Simulation summary

Y₂Co₂Ga(100) surface in Cmmm, no. 65, film thickness 3.7 Å / DFT (PBEsol) / magnetic moment 0.13 μB per atom
GdV₂O₄ in I4₁/amd, no. 141, Ta substituting for Gd, substituted fraction x = 1/4 / r2SCAN meta-GGA (remark: not the ground state; doubtful: it includes the strain energy of another functional's geometry) / substitution energy 5.44 eV
Cd3ZnS4 in Amm2, neutral O interstitial, 32-atom cell, from the pure elements / HSE06 hybrid DFT (remark: doubtful: it includes the strain energy of another functional's geometry) / formation energy -0.04 eV
CaSnN₂(11-20) surface in R-3m, no. 166, film thickness 13.2 Å / DFT (PBEsol) / ionization energy 3.89 eV
V3Al in Pm-3n / PBEsol+DMFT / largest lasting moment of a d shell in the paramagnet 0.472 μB / largest instantaneous moment of a d shell 1.948 μB
VPt₃SSe₇ in Pm, no. 6, neutral Se-site vacancy (site 6 of 7), supercell size: 24 atoms / r²SCAN+D3(BJ) / mean outward shift of the defect site's first shell of neighbours 0.302 Å / largest shift of a host atom 0.367 Å
RuAg₂Zn₅ in C2/m, no. 12, Ga substituting for Zn (next to 4 Ru and 8 Zn), substituted fraction x = 1/20 / HSE03 (remark: doubtful: the average over energy may be far from the value at the Fermi level itself, and can even change the other way) / density of states within about 0.4 eV of the Fermi level 0.308 states/eV per atom
Zr₃RuO, (110) thin film, thickness: approx. 9 Å, indexing: ordered cell, substitution: Sn for outermost Zr / DFT-LDA / work function 4.28 eV
WMo2Ge6 in Immm, (010) surface, 16.4 Å film / MS1 (remark: doubtful: it includes the strain energy of another functional's geometry) / surface energy 1.79 J/m²
Ti₄MoN₄(100) surface in I4/m, no. 87, film thickness 9.9 Å / r²SCAN+SOC / work function 2.95 eV
VGeO4 in I41md / PBEsol+DMFT / largest lasting moment of a d shell in the paramagnet 1.012 μB / largest instantaneous moment of a d shell 1.548 μB
Ca₂Ag₄Al₅ in Fmmm, no. 69, Cd substituting for Al (site 3 of 3), substituted fraction x = 1/15 / HSE06 hybrid DFT / density of states within about 0.4 eV of the Fermi level 0.267 states/eV per atom
Co₂IrCu₃Al₃ in Fmm2, no. 42 / PET-OMat-S (machine-learned potential) / shear modulus (Hill average) 69.45 GPa / Young's modulus (Hill average) 182.1 GPa / highest zone-centre vibration of the computed cell 379.1 cm⁻¹ / energy of mixing from CoCuAl and IrCuAl in the I4mm structure 1.486 meV/atom / Poisson's ratio (Hill average) 0.311 / longitudinal speed of sound in a polycrystal 5.430 km/s
La₂CuZn₄Al₃ in P-4m2, no. 115, neutral antisite Cu on the Al sublattice (5-fold site), 30-atom supercell, elemental reference states / DFT (PBEsol) / formation energy 0.62 eV
hexagonal delafossite ScCuO₂, Y substituting for Sc, substituted fraction x = 1/8 / GW (G0W0@HSE06) / theoretical widest gap near the Fermi level 3.816 eV / theoretical gap between filled and empty levels 3.816 eV; vs measured: undoped ScCuO2 (phase not stated): optical gap 3.3 eV
Ca3Au8Sn3 in P-1, neutral Au-on-Sn antisite (8-fold site), 28-atom cell, from the pure elements / vdW-DF2 (remark: doubtful: it includes the strain energy of another functional's geometry) / formation energy -0.51 eV
La₂Pd₄P₃(100) surface in I-4m2, no. 119, film thickness 6.2 Å / HSE06 hybrid DFT / density of states within about 0.2 eV of the Fermi level 0.314 states/eV per atom
CaLa₂ZrO₆(010) surface in P2₁/c, no. 14, film thickness 6.0 Å / SG4 (remark: doubtful: it includes the strain energy of another functional's geometry) / surface energy 0.95 J/m²
LiMg₃W₂Pd₁₈ in I4mm, no. 107 / HISS / volume 15.0 Å³ per atom
SrSn₂As₂(11-20) surface in R-3m, no. 166, film thickness 4.2 Å / HSE06 hybrid DFT / theoretical band gap 0.39 eV
Cs2VF4 in I4/mmm, (100) surface, 6.3 Å film / DFT (PBEsol) (remark: not the ground state) / surface energy 0.39 J/m²
KLiZnO₂(110) surface in C2/m, no. 12, film thickness 9.4 Å / r2SCAN meta-GGA / ionization energy 3.85 eV
Li₃BiO₄ in I-43m, no. 217 / AM05 (remark: doubtful) / hole mass (harmonic mean over directions) 2.354 m_e
BaAu₂In in R-3m, no. 166, neutral Au-site vacancy, 32-atom supercell, elemental reference states / PET-MAD-S 1.6 (machine-learned potential) / formation energy 0.88 eV